Task: estimate the PET-OMAD-S (machine-learned potential) result for La2In3Sn (Cm) (remark: without LO-TO splitting).
Answer: highest Γ-point phonon frequency 145 1/cm

Task: estimate the CHGNet 0.3.0 (machine-learned potential) result for VGa (Cmcm) (-0.75% equibiaxial strain in (001)) (remark: without LO-TO splitting).
Answer: highest Γ-point phonon frequency 254 1/cm

Task: estimate the r2SCAN meta-GGA result for aluminum thiophosphate (I-4) (+1% equibiaxial strain in (001)) (remark: without LO-TO splitting).
Answer: highest Γ-point phonon frequency 546 1/cm

Q: What does DFT (PBEsol) give for barium hexafluoroplumbate (R-3) ([1-100], [0001] shear strain component = +2.25%) (remark: without LO-TO splitting)?
A: The highest Γ-point phonon frequency is 497 1/cm.

Q: What does DFT (PBEsol) give for VWCN (Amm2) (remark: without LO-TO splitting)?
A: The highest Γ-point phonon frequency is 822 1/cm.

Q: What does HSE06 hybrid DFT give for Zr2CSb (P6_3/mmc) (remark: without LO-TO splitting)?
A: The highest Γ-point phonon frequency is 550 1/cm.

Task: estimate the SevenNet-l3i5 (machine-learned potential) result for ScAgCd2 (Fm-3m) (remark: without LO-TO splitting).
Answer: highest Γ-point phonon frequency 159 1/cm

Task: estimate the MACE-MPA-0 (machine-learned potential) result for CrB4 (Immm) (-0.8% uniaxial strain along [100]) (remark: without LO-TO splitting).
Answer: highest Γ-point phonon frequency 878 1/cm

Task: estimate the r2SCAN meta-GGA result for Cs2Hg3Hf2S8 (P-1) (remark: without LO-TO splitting).
Answer: highest Γ-point phonon frequency 377 1/cm

Task: estimate the PET-MAD-S 1.6+D3(BJ) (machine-learned potential) result for Hf2SnSe6 (P-3m1) (+0.5% biaxial strain in the (0001) plane) (remark: without LO-TO splitting).
Answer: highest Γ-point phonon frequency 266 1/cm

Q: What does PET-OMat-S (machine-learned potential) give for Pt2Au (I4/mmm) (remark: without LO-TO splitting)?
A: The highest Γ-point phonon frequency is 154 1/cm.

Q: What does HSE06 hybrid DFT give for Ba2CuAg (R3m) (remark: without LO-TO splitting)?
A: The highest Γ-point phonon frequency is 124 1/cm.

Q: What does SG4 give for ZnRh2In (Fm-3m) (remark: without LO-TO splitting)?
A: The highest Γ-point phonon frequency is 213 1/cm.

Q: What does CHGNet 0.3.0 (machine-learned potential) give for ordered Cd0.25Hg0.75Te (I-42m) (under 1 GPa pressure) (remark: without LO-TO splitting)?
A: The highest Γ-point phonon frequency is 117 1/cm.

Q: What does PET-OMAD-S+D3(BJ) (machine-learned potential) give for RbMgCl3 (Pm-3m) (-1% biaxial strain in the (110) plane) (remark: without LO-TO splitting)?
A: The highest Γ-point phonon frequency is 333 1/cm.

Q: What does PET-MAD-S 1.6 (machine-learned potential) give for YGaN2 (P-4m2) (remark: without LO-TO splitting)?
A: The highest Γ-point phonon frequency is 615 1/cm.

Task: estimate the vdW-DF-cx result for tin diselenide (R-3m) (under 1.5 GPa pressure) (remark: without LO-TO splitting).
Answer: highest Γ-point phonon frequency 242 1/cm

Task: estimate the DFT-LDA result for hcp silver (P6_3/mmc) ([11-20], [0001] shear strain component = +1.5%) (remark: without LO-TO splitting).
Answer: highest Γ-point phonon frequency 182 1/cm

Q: What does MACE-MPA-0 (machine-learned potential) give for CsPbInCl6 (P312) (-2.4% [11-20] uniaxial strain) (remark: without LO-TO splitting)?
A: The highest Γ-point phonon frequency is 253 1/cm.

Task: estimate the DFT (PBEsol) result for HfTiSi2O8 (C222) (-0.75% [010] uniaxial strain) (remark: without LO-TO splitting).
Answer: highest Γ-point phonon frequency 890 1/cm

Q: What does DFT (PBEsol) give for TiV2CN2 (I4mm) (remark: without LO-TO splitting)?
A: The highest Γ-point phonon frequency is 703 1/cm.

Q: What does DFT (PBEsol) give for SrCaZr2N4 (P4mm) (at the lattice parameters of SrCaTi2N4) (remark: without LO-TO splitting)?
A: The highest Γ-point phonon frequency is 888 1/cm.

Task: estimate the DFT-LDA result for BaZnOS (P3m1) (remark: without LO-TO splitting).
Answer: highest Γ-point phonon frequency 549 1/cm

Task: estimate the GFN1-xTB (tight binding) result for GeSi10C (P3m1) (+1.5% (11-20) biaxial strain, out-of-plane dimension fixed) (remark: without LO-TO splitting).
Answer: highest Γ-point phonon frequency 634 1/cm

Q: What does DFT (PBEsol) give for WNbSiGe (Pmm2) (remark: without LO-TO splitting)?
A: The highest Γ-point phonon frequency is 405 1/cm.

Task: estimate the HISS result for zinc indium selenide (P-42m) (remark: without LO-TO splitting).
Answer: highest Γ-point phonon frequency 223 1/cm

Task: estimate the SevenNet-l3i5 (machine-learned potential) result for Sr3MgO (Pm-3m) (remark: without LO-TO splitting).
Answer: highest Γ-point phonon frequency 168 1/cm

Task: estimate the PET-OMat-S (machine-learned potential) result for ordered Sn0.2Ge0.8 (R3m) (remark: without LO-TO splitting).
Answer: highest Γ-point phonon frequency 264 1/cm

Task: estimate the HSE06 hybrid DFT result for MgZnTe2 (I-42d) (remark: without LO-TO splitting).
Answer: highest Γ-point phonon frequency 259 1/cm

Q: What does DFT (PBEsol) give for cristobalite-type aluminum phosphate (I-4) (+2.25% [100] uniaxial strain) (remark: without LO-TO splitting)?
A: The highest Γ-point phonon frequency is 1104 1/cm.

Q: What does r²SCAN+D3(BJ) give for SnZr3S8 (C2/m) (remark: without LO-TO splitting)?
A: The highest Γ-point phonon frequency is 356 1/cm.

Q: What does r2SCAN meta-GGA give for W2Si (I4/mcm) (remark: without LO-TO splitting)?
A: The highest Γ-point phonon frequency is 498 1/cm.